First-principles data

r²SCAN gives a Ga atom (bonded to 4 O; 3.58 Å from the defect) at an O vacancy (charge +2; the missing O was bonded to 2 Ga; nearest metals Ga at 2.5 Å, Ga at 2.9 Å, Ga at 3.2 Å, Ga at 3.4 Å and Ga at 3.6 Å) in glassy Ga2O3 (remark: not checked against measurements; a learned potential made the glass; includes a lasting rearrangement of the glass; without the cell's charged background, about 0.2 eV higher per unit of positive charge; with the core hole its sign may differ) an initial-state ΔBE(Ga 1s) vs. the Ga mean in the defect-free film of 0.53 eV and a Ga 1s binding energy shift in the initial-state approximation, relative to the same atom without the defect of 0.03 eV.
LAK on r2SCAN geometries gives an O atom (bonded to 1 In and 3 Zn; 2.94 Å from the defect) at interstitial H (charge -1; as H on metal; nearest metals Ga at 1.7 Å, In at 1.9 Å, Zn at 2.8 Å, Zn at 2.9 Å and Zn at 3.2 Å) in amorphous In-Ga-Zn oxide (In:Ga:Zn = 1:1:2) (remark: such values missed their lab check; a learned potential made the glass; usually not the lowest form at this charge) a ¹⁷O NMR quadrupolar coupling parameter C_Q of 1.87 MHz.
r2SCAN ΔSCF on r2SCAN+rVV10 geometries predicts that a W atom (in F5W; bonded to 5 F, and to O of the surface) of the adsorbed product of the step O-H* + WF6 → O-WF5* + HF on (OH + H)/Ge(100)-(2×1) (one pair per dimer, all OH on one side of the row) (surface concentration Γ = 0.78 nm⁻²) (remark: its lab check passed, but had no case like this; its calibration, in a metal, may not carry over; the product may have lower forms; less sure, as electrons probably drifted into a level that the hole pulls down; functionals disagree widely; less sure for a transition metal in a compound) has a BE(W 4f7/2) relative to E_vac of the surface prior to adsorption (single-line experimental calibration) of 40.68 eV.
r²SCAN gives polar orthorhombic (Pca21) Hf0.5Zr0.5O2 with Y on 3.12% of the cation sites and F on 1.56% of the anion sites (mechanically free, single SQS configuration Zr16Hf15YO63F, uniform polarization flip, spacer layers turn polar and polar layers turn into spacers) (remark: not checked against measurements) an energy offset of the reversed-polarization state from the starting state, without dopant migration of 15.4 meV per formula unit and a spontaneous polarisation along c, taken as half the switched charge of 50.4 μC/cm2.
r²SCAN gives interstitial O at the Σ7 (21-30) twin boundary in WC-type TaN (most stable interstitial site, solute coverage of 1 atom per 0.90 nm²) (remark: not checked against measurements) an energy of the segregated solute minus that of the solute at an interstitial site in bulk TaN of -4.00 eV.
rev-vdW-DF2 gives SiH2Cl2 on Si-terminated Mo3Si(110) with 7.4 Br atoms per nm² preadsorbed (supercell area of 1.35 nm²) a Cl–Si bond distance in the adsorbate of 2.06 Å and a Si–H bond distance in the adsorbate of 1.48 Å.
rev-vdW-DF2 gives the band of the Al-O stretch of OH bonded to two Al (mixed with the antisymmetric Si-C stretch of CH3 bonded to Si; 2 modes per cell) at the reacting site before the step O-H* + O-SiMe2(NMe2)* → (O)2SiMe2* + HNMe2 (earlier: SiMe2(NMe2)2 binds at O-H and loses NMe2 as HNMe2) on α-Al2O3(0001) (hydroxylated, bridging OH: 15.3 nm⁻²) (1.4 nm² surface cell) an average length of the stretching bonds of 1.823 Å.
rev-vdW-DF2 + harmonic transition-state theory gives outward migration of atomic fluorine at the aluminum-terminated (100) surface of NiAl (3 F* per cell, areal density 4.5 nm⁻², weakest-binding F emerging from its minimum-energy site ≤ 2.15 Å deep to its minimum-energy surface site, other F* staying adsorbed) (remark: not checked against measurements; metastable, as a structure with another adatom moved lies lower; a lower minimum on the inner side makes the barrier from there higher; the saddle leads to a state with another adatom moved) a log₁₀ rate constant (s⁻¹) at 200 °C of 5.9, a log₁₀ rate constant (s⁻¹) at 300 °C of 7.2 and a log₁₀ rate constant (s⁻¹) at 400 °C of 8.1.
ωB97M-V//ωB97X-D3(BJ) gives the reactant complex of the gas-phase abstraction Cu(P(CH3)3)Cp + NH2 → Cu(P(CH2)(CH3)2)Cp + NH3 (spin-1/2 state) (remark: not checked against measurements) a H − H(separated reactants) at 298 K of -86.5 kJ/mol.
PBEsol on HSE06 geometries gives a Cu substitutional on Y in cubic Y2O3 (Ia-3, cubic) (charge +2, spin 1, on the Y site with 6 O at a mean 2.28 Å, about C1 symmetry, nucleus: O with 3 Y at 2.30 to 2.36 Å, with the most spin, mean of 2 alike) (remark: a lower, rearranged state exists) an isotropic part of the ¹⁷O hyperfine tensor of -11.3 MHz, an electron–nuclear dipolar coupling constant T for ¹⁷O (A∥ = A_iso + 2T) of -42.0 MHz, an oxygen-17 quadrupole coupling constant (QCC) of -10.1 MHz and a Voronoi atomic spin population ρ of 0.621 electrons.
binary-encounter-Bethe (BEB) theory on Hartree-Fock orbitals with an ωB97M-V threshold gives gaseous Mg(NEt2)(OH) (name: (diethylamido)(hydroxo)magnesium) (remark: this method missed its lab check) a maximum total electron-impact ionization cross section of 17.5 Å².
r2SCAN+rVV10 predicts that the band of the up-and-down vibration of H bonded to three Mo (mixed with the in-plane vibration of H bonded to three Mo; the lower in wavenumber of 2 such; one mode per cell) at the reacting site before the step SiH2* → SiH* + H* (earlier: SiH4 dissociates at its bond to H, then the fragment gives H to the face) on Mo(110) (clean) (1.1 nm² surface cell) (remark: not checked against measurements) has an IR intensity per cell with the field normal to the surface of 0.0 km/mol.